* Ti7C5As4 in R-3m: DFT-r2SCAN formation energy -0.76 eV atom⁻¹
* Zn4Be3H4Te5 in P-4: r2SCAN+rVV10 formation energy -0.32 eV atom⁻¹
* Ga2Lu in Imma: DFT-r2SCAN formation energy -0.63 eV atom⁻¹
* MoZrO4 in I4_1/amd: r2SCAN+U formation energy -2.90 eV atom⁻¹
* FeTiSi in Pnma: DFT-r2SCAN formation energy -0.65 eV atom⁻¹
* W3O12S in P2_1: HSE06+D3 formation energy -1.78 eV atom⁻¹
* V4B3N in Cmcm: DFT-r2SCAN formation energy -1.01 eV atom⁻¹
* Ti2GeO6 in Ibam: DFT-r2SCAN formation energy -2.71 eV atom⁻¹
* PtY4S2 in Cmcm: DFT-r2SCAN formation energy -1.72 eV atom⁻¹
* Cr4Ag7O16 in R-3m: DFT-r2SCAN formation energy -1.18 eV atom⁻¹
* Rh4Ni6Ac5B10C5 in I-4m2: DFT-r2SCAN formation energy -0.47 eV atom⁻¹
* K2Y2S3 in R-3m: optB86b-vdW formation energy -1.75 eV atom⁻¹